First-principles data

LDA gives P21/c HfO₂ with 12.5% of the cations replaced by Cr, charge-balanced by O vacancies at 3.12% site concentration (zero pressure, one Hf₂₈Cr₄O₆₂ SQS) (remark: not checked against measurements) a shortest lattice parameter of the pseudocubic cell of 5.043 Å, a pseudocubic lattice parameter bpc, with apc ≤ bpc ≤ cpc of 5.082 Å and a largest of the three pseudocubic cell lengths of 5.210 Å. r²SCAN gives La,Sc-codoped t-HfO₂ (P42/nmc) with 6.25% La and 6.25% Sc on the cation sublattice and 3.12% of O sites vacant for charge compensation (zero pressure, one Hf₂₈La₂Sc₂O₆₂ SQS) (remark: not checked against measurements; the tetragonal cell is distorted, and is tetragonal only on average) a shortest lattice parameter of the pseudocubic cell of 5.097 Å, a pseudocubic lattice parameter bpc, with apc ≤ bpc ≤ cpc of 5.102 Å and a largest of the three pseudocubic cell lengths of 5.179 Å. r²SCAN gives m-ZrO₂ (P21/c) (on a (101) polar-phase template at -1% epitaxial strain, each phase in its own minimum-energy orientation) (remark: not checked against measurements; the monoclinic phase is strongly distorted) a shortest lattice parameter of the pseudocubic cell of 5.021 Å, a pseudocubic lattice parameter bpc, with apc ≤ bpc ≤ cpc of 5.203 Å and a largest of the three pseudocubic cell lengths of 5.512 Å. LDA gives antipolar orthorhombic (Pbca) HfO2 with Zr on 75% of the cation sites, with the dopants filling adjacent cation planes in turn, normal to the polar phase's a axis (relaxed lattice, Zr₂₄Hf₈O₆₄ simulation cell) a shortest lattice parameter of the pseudocubic cell of 4.977 Å, a pseudocubic lattice parameter bpc, with apc ≤ bpc ≤ cpc of 5.023 Å and a largest of the three pseudocubic cell lengths of 5.203 Å. LDA predicts that t-ZrO₂:Ba (P42/nmc) with 6.25% Ba on the cation sublattice and 3.12% charge-compensating V_O on the O sublattice (lattice-matched to the polar phase's (001) plane under -2% biaxial strain, own minimum-energy orientation, cation disorder from a single Zr₃₀Ba₂O₆₂ SQS) (remark: not checked against measurements; the tetragonal cell is distorted, and is tetragonal only on average) has a shortest lattice parameter of the pseudocubic cell of 4.911 Å, a pseudocubic lattice parameter bpc, with apc ≤ bpc ≤ cpc of 5.149 Å and a largest of the three pseudocubic cell lengths of 5.180 Å. r2SCAN+rVV10 gives antipolar orthorhombic (Pbca) ZrO2 with La on 6.25% of the cation sites and compensating vacancies on 1.56% of the O sites, with the dopants filling adjacent cation planes in turn, normal to the polar phase's c axis (relaxed lattice, Zr₃₀La₂O₆₃ simulation cell) (remark: not checked against measurements) a shortest lattice parameter of the pseudocubic cell of 5.067 Å, a pseudocubic lattice parameter bpc, with apc ≤ bpc ≤ cpc of 5.119 Å and a largest of the three pseudocubic cell lengths of 5.281 Å. r2SCAN+rVV10 predicts that lutetium- and tantalum-codoped Hf₀.₅Zr₀.₅O₂, space group Pbcn (No. 60), cation-site fractions 6.25% Lu and 6.25% Ta (zero pressure, one Hf₁₄Zr₁₄Lu₂Ta₂O₆₄ SQS) (remark: not checked against measurements) has a shortest lattice parameter of the pseudocubic cell of 4.946 Å, a pseudocubic lattice parameter bpc, with apc ≤ bpc ≤ cpc of 5.209 Å and a largest of the three pseudocubic cell lengths of 5.706 Å. PBEsol gives monoclinic (P21/c) HfO2 with Al on 6.25% of the cation sites and compensating vacancies on 1.56% of the O sites (clamped to the polar phase's (001) plane at -2% biaxial strain, in its own lowest orientation, one quasi-random Hf30Al2O63 cell) (remark: not checked against measurements) a shortest lattice parameter of the pseudocubic cell of 4.898 Å, a pseudocubic lattice parameter bpc, with apc ≤ bpc ≤ cpc of 5.114 Å and a largest of the three pseudocubic cell lengths of 5.328 Å. PBEsol predicts that oxygen-deficient antipolar Pbca Hf₀.₅Zr₀.₅O₂ with cation fractions of 12.5% La and 6.25% Si compensated by vacancies at 3.12% of the oxygen positions (zero pressure, one Hf₁₃Zr₁₃La₄Si₂O₆₂ SQS) (remark: not checked against measurements) has a shortest lattice parameter of the pseudocubic cell of 5.071 Å, a pseudocubic lattice parameter bpc, with apc ≤ bpc ≤ cpc of 5.137 Å and a largest of the three pseudocubic cell lengths of 5.284 Å. r²SCAN predicts that non-polar orthorhombic (Pbcn) Hf0.75Zr0.25O2 with uncompensated vacancies on 1.56% of the O sites (stress-free, one quasi-random Hf24Zr8O63 cell) (remark: not checked against measurements) has a shortest lattice parameter of the pseudocubic cell of 4.940 Å, a pseudocubic lattice parameter bpc, with apc ≤ bpc ≤ cpc of 5.211 Å and a largest of the three pseudocubic cell lengths of 5.709 Å. LDA predicts that P21/c Hf₀.₅Zr₀.₅O₂ with 6.25% of the cations replaced by Sc, charge-balanced by O vacancies at 1.56% site concentration (zero pressure, one Hf₁₅Zr₁₅Sc₂O₆₃ SQS) (remark: not checked against measurements) has a shortest lattice parameter of the pseudocubic cell of 5.074 Å, a pseudocubic lattice parameter bpc, with apc ≤ bpc ≤ cpc of 5.149 Å and a largest of the three pseudocubic cell lengths of 5.231 Å. r2SCAN+rVV10 gives monoclinic P21/c ZrO₂ co-doped with Gd (6.25%) and Nb (6.25%) on the cation sublattice (zero pressure, one Zr₂₈Gd₂Nb₂O₆₄ SQS) (remark: not checked against measurements) a shortest lattice parameter of the pseudocubic cell of 5.135 Å, a pseudocubic lattice parameter bpc, with apc ≤ bpc ≤ cpc of 5.247 Å and a largest of the three pseudocubic cell lengths of 5.292 Å. r²SCAN gives monoclinic P21/c ZrO₂ co-doped with Ba (6.25%) and Mo (6.25%) on the cation sublattice (zero pressure, one Zr₂₈Ba₂Mo₂O₆₄ SQS) (remark: not checked against measurements; the monoclinic phase is strongly distorted) a shortest lattice parameter of the pseudocubic cell of 5.195 Å, a pseudocubic lattice parameter bpc, with apc ≤ bpc ≤ cpc of 5.219 Å and a largest of the three pseudocubic cell lengths of 5.467 Å. r²SCAN predicts that monoclinic (P21/c) HfO2 with Ti on 6.25% of the cation sites (clamped to the polar phase's (111) plane at +3% biaxial strain, in its own lowest orientation, one quasi-random Hf30Ti2O64 cell) (remark: not checked against measurements) has a shortest lattice parameter of the pseudocubic cell of 4.956 Å, a pseudocubic lattice parameter bpc, with apc ≤ bpc ≤ cpc of 5.139 Å and a largest of the three pseudocubic cell lengths of 5.309 Å. r2SCAN+rVV10 gives t-Hf₀.₅Zr₀.₅O₂:Ca (P42/nmc) with 3.12% Ca on the cation sublattice and 1.56% charge-compensating V_O on the O sublattice (lattice-matched to the polar phase's (001) plane under 0% biaxial strain, own minimum-energy orientation, cation disorder from a single Zr₁₆Hf₁₅CaO₆₃ SQS) (remark: not checked against measurements) a shortest lattice parameter of the pseudocubic cell of 5.045 Å, a pseudocubic lattice parameter bpc, with apc ≤ bpc ≤ cpc of 5.071 Å and a largest of the three pseudocubic cell lengths of 5.253 Å. r²SCAN gives antipolar orthorhombic ZrO₂ (space group Pbca) in which aluminum substitutes for 3.12% of the cations and fluorine for 1.56% of the anions (zero pressure, one Zr₃₁AlO₆₃F SQS) (remark: not checked against measurements) a shortest lattice parameter of the pseudocubic cell of 5.038 Å, a pseudocubic lattice parameter bpc, with apc ≤ bpc ≤ cpc of 5.092 Å and a largest of the three pseudocubic cell lengths of 5.261 Å. r²SCAN predicts that antipolar o-Hf₀.₅Zr₀.₅O₂ (Pbca) with Ti substituted at 9.38% of the cation sites (zero pressure, one Zr₁₅Hf₁₄Ti₃O₆₄ SQS) (remark: not checked against measurements) has a shortest lattice parameter of the pseudocubic cell of 4.996 Å, a pseudocubic lattice parameter bpc, with apc ≤ bpc ≤ cpc of 5.059 Å and a largest of the three pseudocubic cell lengths of 5.224 Å. PBEsol predicts that m-HfO₂ (space group P21/c) with uncompensated oxygen vacancies at 1.56% of oxygen sites (clamping: polar-phase (111) plane at 0% biaxial strain, orientation: lowest in energy for this phase, cell: Hf₃₂O₆₃) (remark: not checked against measurements; the monoclinic phase is strongly distorted) has a shortest lattice parameter of the pseudocubic cell of 5.049 Å, a pseudocubic lattice parameter bpc, with apc ≤ bpc ≤ cpc of 5.161 Å and a largest of the three pseudocubic cell lengths of 5.381 Å. r2SCAN+rVV10 predicts that a tetragonal (P42/nmc) HfO₂ supercell with 12.5 Al atoms per 100 cation sites and 3.12 compensating vacancies per 100 O sites, with the dopants filling consecutive cation planes stacked along [001] of the polar phase (relaxed lattice, Hf₂₈Al₄O₆₂ simulation cell) (remark: not checked against measurements; the tetragonal cell is distorted, and is tetragonal only on average) has a shortest lattice parameter of the pseudocubic cell of 5.013 Å, a pseudocubic lattice parameter bpc, with apc ≤ bpc ≤ cpc of 5.052 Å and a largest of the three pseudocubic cell lengths of 5.185 Å. r2SCAN+rVV10 predicts that tetragonal (P42/nmc) ZrO2 with Ca on 3.12% of the cation sites and compensating vacancies on 1.56% of the O sites (clamped to the polar phase's (111) plane at -1% biaxial strain, in its own lowest orientation, one quasi-random Zr31CaO63 cell) (remark: not checked against measurements) has a shortest lattice parameter of the pseudocubic cell of 5.083 Å, a pseudocubic lattice parameter bpc, with apc ≤ bpc ≤ cpc of 5.084 Å and a largest of the three pseudocubic cell lengths of 5.191 Å. PBEsol predicts that Pbca-HfO₂ (antipolar orthorhombic polymorph) (on a (011) polar-phase template at +3% epitaxial strain, each phase in its own minimum-energy orientation) (remark: not checked against measurements) has a shortest lattice parameter of the pseudocubic cell of 4.999 Å, a pseudocubic lattice parameter bpc, with apc ≤ bpc ≤ cpc of 5.074 Å and a largest of the three pseudocubic cell lengths of 5.385 Å. LDA gives Nd:HfO₂ in the antipolar Pbca phase, 18.8 cation% Nd, with compensating V_O on 4.69% of O sites (zero pressure, one Hf₂₆Nd₆O₆₁ SQS) (remark: not checked against measurements; the antipolar phase is strongly distorted) a shortest lattice parameter of the pseudocubic cell of 5.075 Å, a pseudocubic lattice parameter bpc, with apc ≤ bpc ≤ cpc of 5.111 Å and a largest of the three pseudocubic cell lengths of 5.193 Å. LDA predicts that P21/c Hf₀.₅Zr₀.₅O₂ with 12.5% of the cations replaced by Ga, charge-balanced by O vacancies at 3.12% site concentration (lattice-matched to the polar phase's (111) plane under 0% biaxial strain, own minimum-energy orientation, cation disorder from a single Hf₁₄Zr₁₄Ga₄O₆₂ SQS) (remark: not checked against measurements; the monoclinic phase is strongly distorted) has a shortest lattice parameter of the pseudocubic cell of 5.019 Å, a pseudocubic lattice parameter bpc, with apc ≤ bpc ≤ cpc of 5.100 Å and a largest of the three pseudocubic cell lengths of 5.314 Å. PBEsol gives t-Hf₀.₅Zr₀.₅O₂:Gd (P42/nmc) with 6.25% Gd on the cation sublattice and 1.56% charge-compensating V_O on the O sublattice (lattice-matched to the polar phase's (111) plane under +3% biaxial strain, own minimum-energy orientation, cation disorder from a single Hf₁₅Zr₁₅Gd₂O₆₃ SQS) (remark: not checked against measurements; the tetragonal cell is distorted, and is tetragonal only on average) a shortest lattice parameter of the pseudocubic cell of 5.133 Å, a pseudocubic lattice parameter bpc, with apc ≤ bpc ≤ cpc of 5.168 Å and a largest of the three pseudocubic cell lengths of 5.209 Å. LDA predicts that N-doped monoclinic Hf₀.₅Zr₀.₅O₂ (P21/c) with N on 6.25% of anion sites and charge-compensating vacancies on 3.12% of O sites (zero pressure, one Hf₁₆Zr₁₆O₅₈N₄ SQS) (remark: not checked against measurements) has a shortest lattice parameter of the pseudocubic cell of 5.093 Å, a pseudocubic lattice parameter bpc, with apc ≤ bpc ≤ cpc of 5.147 Å and a largest of the three pseudocubic cell lengths of 5.255 Å. r2SCAN+rVV10 predicts that Hf₀.₅Zr₀.₅O₂:Ta,N (P21/c monoclinic) with 6.25% cation-site Ta and 3.12% anion-site N (zero pressure, one Hf₁₅Zr₁₅Ta₂O₆₂N₂ SQS) (remark: not checked against measurements) has a shortest lattice parameter of the pseudocubic cell of 5.106 Å, a pseudocubic lattice parameter bpc, with apc ≤ bpc ≤ cpc of 5.189 Å and a largest of the three pseudocubic cell lengths of 5.285 Å. PBEsol predicts that polar orthorhombic (Pca21) ZrO2 with Y on 6.25% of the cation sites and Nb on 6.25% of the cation sites (clamped to the polar phase's (001) plane at 0% biaxial strain, in its own lowest orientation, one quasi-random Zr28Y2Nb2O64 cell) (remark: not checked against measurements) has a shortest lattice parameter of the pseudocubic cell of 5.059 Å, a pseudocubic lattice parameter bpc, with apc ≤ bpc ≤ cpc of 5.079 Å and a largest of the three pseudocubic cell lengths of 5.262 Å. HSE06 predicts that the P21/c monoclinic phase of ZrO₂ with Sn dopants occupying 6.25% of cation sites (zero pressure, one Zr₃₀Sn₂O₆₄ SQS) (remark: not checked against measurements) has a shortest lattice parameter of the pseudocubic cell of 5.148 Å, a pseudocubic lattice parameter bpc, with apc ≤ bpc ≤ cpc of 5.181 Å and a largest of the three pseudocubic cell lengths of 5.338 Å. LDA gives monoclinic P21/c HfO₂ co-doped with Al (6.25%) and Nb (6.25%) on the cation sublattice (zero pressure, one Hf₂₈Al₂Nb₂O₆₄ SQS) (remark: not checked against measurements) a shortest lattice parameter of the pseudocubic cell of 5.022 Å, a pseudocubic lattice parameter bpc, with apc ≤ bpc ≤ cpc of 5.092 Å and a largest of the three pseudocubic cell lengths of 5.213 Å. PBEsol gives monoclinic (P21/c) Hf0.5Zr0.5O2 (clamped to the polar phase's (001) plane at -3% biaxial strain, in its own lowest orientation, one quasi-random Hf16Zr16O64 cell) (remark: not checked against measurements) a shortest lattice parameter of the pseudocubic cell of 4.883 Å, a pseudocubic lattice parameter bpc, with apc ≤ bpc ≤ cpc of 5.085 Å and a largest of the three pseudocubic cell lengths of 5.403 Å. r2SCAN+rVV10 predicts that t-Hf₀.₅Zr₀.₅O₂:Sb (P42/nmc) with 18.8% Sb on the cation sublattice and 4.69% charge-compensating V_O on the O sublattice (zero pressure, one Hf₁₃Zr₁₃Sb₆O₆₁ SQS) (remark: not checked against measurements; the tetragonal cell is distorted, and is tetragonal only on average) has a shortest lattice parameter of the pseudocubic cell of 5.130 Å, a pseudocubic lattice parameter bpc, with apc ≤ bpc ≤ cpc of 5.163 Å and a largest of the three pseudocubic cell lengths of 5.176 Å. HSE06 predicts that monoclinic P21/c ZrO₂ co-doped with Sc (6.25%) and V (6.25%) on the cation sublattice (zero pressure, one Zr₂₈Sc₂V₂O₆₄ SQS) (remark: not checked against measurements) has a shortest lattice parameter of the pseudocubic cell of 5.121 Å, a pseudocubic lattice parameter bpc, with apc ≤ bpc ≤ cpc of 5.158 Å and a largest of the three pseudocubic cell lengths of 5.348 Å.